First-principles data

Ga$_{3}$Al$_{2}$N$_{2}$P$_{3}$ in No. 119 | DFT (PBEsol) | B$_{0}$: 113 GPa
W2IrRh in I4/mmm | DFT (PBEsol) | B$_{0}$: 344 GPa
ZrMoN in No. 129 | DFT (PBEsol) | B$_{0}$: 263 GPa
KNbO$_{3}$ in No. 148 | DFT (PBEsol) | B$_{0}$: 78 GPa; vs observed: KNbO3 (perovskite, Amm2): bulk modulus = 138 GPa